{"compound": "isolated Na atom on substrate-free 1H-WSe2 single layer with a same-side Se vacancy pair on nearest-neighbour sites of the upper face", "system": "at the saddle point for penetration through the sheet", "method": "r2SCAN+rVV10", "z − z_mid, with z_mid the mid-plane of the sheet [Å]": -1.24, "q_Bader(Na) [e]": 0.78, "Hirshfeld spin population of Na, N↑ − N↓ [Bohr magnetons]": 0.03, "net spin magnetization [Bohr magnetons]": 1, "nearest-neighbour Na–Se distance [Å]": 2.45, "nearest-neighbour Na–W distance [Å]": 2.77}
{"compound": "monoclinic HfO2", "space_group": "P21/c", "system": "Au on Hf's site, charge -2, spin 1/2, about C1 symmetry, nucleus: Hf with 7 O at 1.99 to 2.27 Å, 3.66 Å from the atom with the most spin", "method": "HSE06 hybrid DFT", "remark": "hardly checked against measurements for such a metal; the isotropic part lacks core polarization", "principal component of A(¹⁷⁷Hf) with the smallest absolute value [MHz]": 7.43, "intermediate-magnitude principal value of the ¹⁷⁷Hf hyperfine tensor [MHz]": 8.12, "hafnium-177 hyperfine interaction tensor eigenvalue farthest from zero [MHz]": 9.98}
{"compound": "monoclinic (P21/c) HfO2 with La on 6.25% and Sc on 6.25% of cation sites and compensating vacancies on 3.12% of O sites", "system": "0 GPa, Hf28La2Sc2O62 quasirandom supercell, single configuration", "method": "r2SCAN+rVV10", "effective coordination number of O": 3.3, "mean bond length of oxygen atoms [Å]": 2.129}
{"compound": "LuCu2", "space_group": "Imma, #74", "system": "r2SCAN-relaxed structure, a < b < c", "method": "r2SCAN with spin–orbit coupling", "resistivity–mean free path product for transport along a, constant-λ approximation [×10⁻¹⁶ Ω m²]": 8.30, "ρλ along the b axis at constant λ [×10⁻¹⁶ Ω m²]": 14.8, "resistivity–mean free path product for transport along c, constant-λ approximation [×10⁻¹⁶ Ω m²]": 15.9, "ρλ product (constant mean free path, from the direction-averaged conductivity) [×10⁻¹⁶ Ω m²]": 12.0}
{"compound": "methylated a-SiO2 representing SiOCH, with surface densities of 2.8 nm⁻² for Si-CH3 and 1.4 nm⁻² for OH", "system": "MoO2Cl2 adsorbed on a full inhibitor layer of bis(dimethylamino)dimethylsilane (bound by SiMe2(NMe2)2 + H* → SiC4H12N* + C2H7N; 0.7 per nm²), lateral cell area: 1.45 nm²", "method": "transition-state theory on optB88-vdW//r2SCAN+rVV10", "remark": "not checked against measurements; one patch of a glass that a learned potential made; the slab may have a lower form; with estimated vibrations", "log10(k_des/s⁻¹) for molecular desorption at 250 °C": 11.6, "log10(k_des/s⁻¹) for molecular desorption at 400 °C": 12.7}
{"compound": "Mo(110) surface covered by half a monolayer of oxygen on triply coordinated sites in a (2×1) pattern", "system": "reaction SiMe3(NMe2) → SiMe3* + NMe2* (SiMe3(NMe2) = (dimethylamino)trimethylsilane), 1.12 nm² supercell, gas pressure 10 Pa", "method": "transition-state theory on rev-vdW-DF2//r2SCAN+rVV10", "remark": "this method missed its lab check on sticking probabilities", "log10 k_fwd (k_fwd in s⁻¹, adsorbed reactant) at 250 °C": 6.4}
{"compound": "Cu3Au", "space_group": "Pm-3m, #221", "system": "slip by 1/6[11-2] on (111), cut at d = 2.19 Å, in-plane biaxial strain ε∥ = −2% (tension positive)", "method": "r2SCAN meta-GGA", "remark": "not checked against measurements", "unstable stacking fault energy γ_usf with relaxation only normal to the slip plane [mJ/m²]": 177, "fractional slip displacement at the energy maximum, relaxed only along the plane normal": 0.63, "theoretical shear strength from the maximum slope of the γ-surface slip path, with relaxation only perpendicular to the slip plane [GPa]": 2.88, "GSFE at full slip (normal relaxation only) [mJ/m²]": 161}
{"compound": "the gas-phase dissociative electron attachment e⁻ + Zn(NCO) → Zn + NCO⁻", "method": "CCSD(T)//ωB97X-D3(BJ)", "remark": "not checked against measurements", "0 K thermochemical threshold energy [eV]": -1.56}
{"compound": "(110) slab in vacuum with 6 cation layers cleaved from bulk α-PbO2-type TiO2 (space group Pbcn)", "system": "clean slab, indexed to a 4.5 × 5.5 × 4.9 Å bulk cell", "method": "r2SCAN+rVV10", "remark": "not checked against measurements", "⟨M–O⟩ bond length of 2-coordinated surface O atoms [Å]": 1.84, "average Bader charge on surface O atoms bonded to 2 cations [e]": -1.03, "⟨M–O⟩ bond length of 3-coordinated surface O atoms [Å]": 1.96, "average Bader charge on surface O atoms bonded to 3 cations [e]": -1.21}
{"compound": "wurtzite-type Al0.67Sc0.33N with zinc substituted on 8.33% and hafnium on 8.33% of the cation sites", "system": "σ = 0, monodomain, single SQS configuration, Al24Sc16Hf4Zn4N48", "method": "GGA-PBEsol", "remark": "not checked against measurements", "piezoelectric coefficient e31 [C/m²]": -0.82, "piezoelectric coefficient e15 [C/m²]": -0.20, "clamped-film piezoelectric coefficient e31,f [C/m²]": -4.61}
{"compound": "amorphous InGaZnO4 of low density (4.75 g/cm³)", "system": "In atom (bonded to 4 O; to 5 O without the defect; 2.45 Å from the defect) at an O vacancy (charge 0; the missing O was bonded to 2 In and 1 Ga; nearest metals Ga at 1.6 Å, In at 1.8 Å, In at 2.4 Å, Ga at 3.4 Å and In at 3.6 Å)", "method": "HSE06 on r2SCAN geometries", "remark": "such values missed their lab check, which had only other elements; a learned potential made the glass", "¹¹⁵In quadrupolar coupling constant C_Q [MHz]": -219}
{"compound": "loss of H⁻ from V(O)H on gas-phase electron attachment to leave neutral VO", "method": "B2GP-PLYP-D3(BJ)//ωB97X-D3(BJ)", "remark": "not checked against measurements", "0 K thermochemical threshold energy [eV]": 1.88}
{"compound": "the gas-phase dissociative ionization e⁻ + Ge(SiCl3)Cl3 → Ge(SiCl3)Cl2⁺ + Cl + 2 e⁻", "method": "r2SCAN-D4//ωB97X-D3(BJ)", "remark": "not checked against measurements", "0 K thermochemical threshold energy [eV]": 11.56}
{"compound": "reaction Rh(acac)3(g) + 69/2 H2O2(g) → Rh(s) + 15 CO2(g) + 45 H2O(g)", "system": "acac: acetylacetonate", "method": "optB88-vdW//rev-vdW-DF2", "remark": "this method missed its lab check, putting depositions too far uphill", "ZPE-uncorrected reaction energy (electronic energies only) [eV]": -105.19, "free energy change of the reaction at 200 °C, 1 bar of each gas [eV]": -122.12, "free energy change of the reaction at 300 °C, 1 bar of each gas [eV]": -125.45, "free energy change of the reaction at 400 °C, 1 bar of each gas [eV]": -128.69}
{"compound": "ruthenium (Ru)", "space_group": "P6_3/mmc, #194", "system": "Hf on Ru's site at the I2 stacking fault on (0001)", "method": "RPBE on r2SCAN geometries", "remark": "not checked against measurements", "segregation energy at the site closest to the fault plane (negative = bound) [eV]": -0.535}
{"compound": "an adlayer of atomic N on Al-terminated NiAl(100)", "system": "1.0 nm² cell", "method": "RPBE//rev-vdW-DF2", "remark": "not checked against measurements; lies above a mixture of thinner and denser layers in rev-vdW-DF2", "E_form per adsorbate (mean, 6.0 nm⁻², N2(g) reference) [eV]": -0.95, "E_form per adsorbate (mean, 8.0 nm⁻², N2(g) reference) [eV]": -0.98, "E_form per adsorbate (mean, 10.0 nm⁻², N2(g) reference) [eV]": -0.94}
{"compound": "gaseous Zn(OAc)", "system": "name: (acetato)zinc", "method": "binary-encounter-Bethe (BEB) theory on Hartree-Fock orbitals with an ωB97M-V threshold", "remark": "not checked against measurements", "σ_ion (total, electron impact, 70 eV) [Å²]": 9.38, "σ_ion (total, electron impact, 100 eV) [Å²]": 9.54, "σ_ion (total, electron impact, 200 eV) [Å²]": 8.23, "σ_ion (total, electron impact, 500 eV) [Å²]": 5.31, "σ_ion (total, electron impact, 1000 eV) [Å²]": 3.39}
{"compound": "β-Si3N4(0001) termination carrying 6.0 NH2 + 6.0 NH per nm²", "system": "C atom (in C2F3O2, which has no bond to the surface; bonded to 2 O and C) of reacted CF3COOH (split into C2F3O2 (with no bond to the surface) and H (on N)), coverage = 0.67/nm2", "method": "r2SCAN on r2SCAN+rVV10 geometries", "remark": "other products may be lower", "C Bader charge (ground state) [e]": 1.83}
{"compound": "gas-phase dissociation Ni(EtCp)(OH) → Ni(OH) + EtCp", "method": "PBE0-D3(BJ)//ωB97X-D3(BJ)", "remark": "not checked against measurements", "bond cleavage energy at 0 K [eV]": 3.44}
{"compound": "zinc-blende Si0.5Ge0.5", "system": "W interstitial (W_i), ordered alloy, total magnetic moment 1 μB for q = +1 and 0 μB for q = 0", "method": "HISS", "remark": "such values missed their lab check", "vertical transition energy for radiative electron capture, initial charge state +1 [eV]": 0.75, "vertical photoionization energy for electron emission from charge state 0 [eV]": 0.96, "classical (Franck-Condon) emission energy for radiative hole capture at charge 0 [eV]": 0.39, "Franck-Condon photoionization energy for hole release from charge +1 [eV]": 0.60}
{"compound": "Y-doped wurtzite GaN with Y on 33.3% of cation sites", "system": "fully relaxed, one Ga32Y16N48 SQS, lowest unconstrained polarization switching pathway found for 48 f.u.", "method": "DFT-LDA", "remark": "not checked against measurements", "polarisation switching barrier [meV per formula unit]": 55.7}
{"compound": "dissociative electron attachment to gas-phase SiH3(CF3) producing SiH3⁻ and CF3", "method": "B2GP-PLYP-D3(BJ)//ωB97X-D3(BJ)", "remark": "not checked against measurements", "0 K thermochemical threshold energy [eV]": 2.31}
{"compound": "magnesium oxide (MgO)", "system": "magnesium divacancy (VMg–VMg), charge -2, spin 1, about D2h symmetry, nucleus: O with 5 Mg at 2.01 to 2.06 Å, 3.16 Å from the atom with the most spin, mean of 4 alike", "method": "r2SCAN on HSE06 geometries", "¹⁷O nuclear quadrupole coupling e²Qq/h [MHz]": 0.60, "integrated spin magnetization in the atom's Voronoi volume [electrons]": 0.051}
{"compound": "antiperovskite Y3SnC", "system": "r2SCAN lattice parameters and atomic positions", "method": "PBEsol + Boltzmann transport with a constant mean free path", "remark": "the same calculation in r2SCAN missed its lab check", "weak-field ordinary Hall coefficient at 295 K [×10⁻¹⁰ m³/C]": -6.25}
{"compound": "NiSi growth by thermal ALD (Ni(TMEDA)Cl2 → SiH4 → H2) on Ni/Si-terminated NiSi(111)", "system": "doses: 10 Pa for 2 s then 100 Pa for 10 s then 100 Pa for 10 s, with 5 s purges, tmeda: tetramethylethylenediamine", "method": "a mean-field microkinetic model on optB88-vdW//rev-vdW-DF2 (worse than guessing on published processes)", "remark": "this model missed its lab check; growth from the precursor alone may be false; the model has no sink for the precursor's carbon, so any that stays limits growth; some by-products' volatility is assumed; self-limited growth, off the film's composition; the amount may depend on the film's assumed reach", "net growth per cycle (GPC) of Ni at 300 °C [atoms/nm²]": 19, "net growth per cycle (GPC) of Si at 300 °C [atoms/nm²]": 37, "net growth per cycle (GPC) of Ni at 400 °C [atoms/nm²]": 21, "net growth per cycle (GPC) of Si at 400 °C [atoms/nm²]": 43}
{"compound": "the gas-phase dissociation GaHMeCl⁺ → GaHCl + CH3⁺", "method": "ωB97M-V//ωB97X-D3(BJ)", "remark": "not checked against measurements", "dissociation energy D_0 [eV]": 3.14}
{"compound": "gaseous AlFBr2", "method": "HSE06-D3(BJ)//r2SCAN+rVV10", "remark": "only r2SCAN+rVV10 has a lab check's verdict", "dimer formation energy from two monomers per dimer, negative if bound [eV]": -1.92}
{"compound": "amorphous oxide with a metal composition of In:Ga:Zn = 1:2:1", "system": "Ga atom (bonded to 5 O; 3.38 Å from the defect) at interstitial H (charge -1; as a hydroxyl; nearest metals Ga at 2.5 Å, Ga at 2.6 Å, Ga at 2.6 Å, In at 2.7 Å and Ga at 3.4 Å)", "method": "r2SCAN meta-GGA", "remark": "not checked against measurements; a learned potential made the glass; metals trap two of the electrons, and in HSE06 such forms are almost never as stable as charge +1; includes a lasting rearrangement of the glass; without the cell's charged background, about 0.2 eV higher per unit of positive charge; with the core hole its sign may differ", "initial-state chemical shift of the Ga 1s binding energy from its mean in the defect-free film [eV]": 0.15, "initial-state contribution to the Ga 1s binding energy shift, referenced to the same atom with no defect present [eV]": 0.20}
{"compound": "gas-phase dissociative ionization e⁻ + ZrCl3(Me-amd) → ZrCl3 + Me-amd⁺ (rearranged) + 2 e⁻", "system": "Me-amd: N,N'-dimethylacetamidinato", "method": "PBE0-D3(BJ)//ωB97X-D3(BJ)", "remark": "not checked against measurements", "0 K thermochemical threshold energy [eV]": 12.83}
{"compound": "4-atom rhodium nucleus on clean TiN(111) (Ti-terminated)", "system": "lowest-energy 2D structure, lying flat", "method": "GGA-PBEsol", "remark": "includes a change of the slab's own moment; the slab's magnetism may be an artefact", "r_min(Rh-Rh) within the cluster [Å]": 2.89, "closest contact with a surface Ti atom [Å]": 2.35, "sum of the Bader charges of the cluster atoms [e]": -3.76, "Hirshfeld-partitioned net spin moment on the supported cluster [Bohr magnetons]": 0.0, "E_adh, frozen free-cluster reference (positive = bound) [eV]": 23.32}
{"compound": "β-Ga2O3", "system": "Tc on the Ga site, on the Ga site with 6 O neighbours at a mean 2.00 Å, net spin 2 μB at charge +2 and 3 μB at charge +1", "method": "r2SCAN meta-GGA", "remark": "such barriers missed their lab check, and real ones can be far lower", "classical electron-capture energy barrier from the crossing of the configuration-coordinate curves, initial charge +2 [eV]": 0.89}
{"compound": "a-Al2O3 slab with 7.2 surface OH per nm²", "system": "reaction [C2H5O]* + Mo(cht)(CO)3 → [C2H5O]Mo(cht)(CO)2* + CO (Mo(cht)(CO)3 = tricarbonyl(cycloheptatriene)molybdenum) at a full inhibitor layer of ethanol (bound by EtOH + OH* → C2H5O* + H2O; 5.4 per nm²), lateral cell area: 1.11 nm²", "method": "HSE06-D3(BJ)//r2SCAN+rVV10", "remark": "not checked against measurements; one patch of a glass that a learned potential made; the separated products may be too high; the slab has a lower form", "ΔE, separated reactants → separated products [eV]": 1.51}